DFT results

Q: What does r²SCAN give for iron arsenide sulfide in P2$_{1}$/c, monoclinic (-0.75% (001) biaxial strain)?
A: The strain energy per atom is 2.058 meV/atom and the mean in-plane normal stress in the tension-positive convention is -3.108 GPa.

Q: What does LDA give for spinel Y$_{2}$CdS$_{4}$ in Fd-3m, cubic (at 1 gigapascals)?
A: The atomic volume is 23.7 A^3/atom.

Task: estimate the PBE result for an isolated sheet of tantalum(IV) telluride (both in-plane lattice constants changed by +1.5%) (remark: without LO-TO splitting).
Answer: top zone-centre optical mode 195 cm-1

Task: estimate the r²SCAN result for FePd in R-3m (spins alternating (11-20) planes).
Answer: DOS within ~0.4 eV of E$_{F}$ 0.972 states/eV per atom and maximum spin magnetic moment on a single atom 3.180 μB
In the lab, FePd (P4/mmm) shows an ordered moment of 2.9 μB (for Fe, neutron diffraction).

Task: estimate the PET-MAD-S 1.6 (machine-learned potential) result for Ba3ZrTi2O9 in Pmm2 (at 4 GPa).
Answer: atomic volume 13.3 A^3/atom

Task: estimate the PBE result for B20 cobalt monosilicide in P2$_{1}$3, cubic (+1% uniaxial deformation along [001]).
Answer: lowest ω$_{opt}$(Γ) (< 0 if imaginary) 184.3 cm-1

Q: What does PBEsol give for La$_{2}$TiO$_{5}$ in Pnma, orthorhombic?
A: The calculated smallest direct gap is 3.590 eV.

Q: What does MACE-MPA-0 (machine-learned potential) give for MnFeAl2Sn2 in P-4m2?
A: The atomic volume is 17.5 A^3/atom.